First-principles data

Ag2PbCu2Pd2O8 [Fmmm]; r2SCAN (remark: the magnetic order is undecided); site magnetic moment (max.): 0.49 μB; net magnetization: 0.04 T; absolute spin polarisation at the Fermi level: 23 %; ferromagnetic stabilization energy relative to the lowest competing magnetic order: -1.3 meV per magnetic atom
Ba₂CuKO₃ [P4/mmm, tetragonal]; PBE; magnetization M: 0.0 μB/atom
B2 RuTa; r2SCAN; magnetization M: 0.3 μB/atom
Cr₂GeO₅ [P1̄, triclinic]; r2SCAN; computed energy gap: 2.3 eV
Na₃VO₄·3H₂O [R3, rhombohedral]; r²SCAN+rVV10; computed energy gap: 4.4 eV
CrCs₂MnO₄ [Cmc2₁, orthorhombic]; r²SCAN+rVV10 (remark: the magnetic order is undecided); site magnetic moment (max.): 3.75 μB; net magnetization: 0.00 T; ferromagnetic stabilization energy relative to the lowest competing magnetic order: -77 meV per magnetic atom
F₆HgLuNa [P6̄2c, hexagonal]; PBE0; computed energy gap: 5.7 eV
Mn6Fe3NiGa2 [I-4m2]; r2SCAN; E_form: -0.1 eV/atom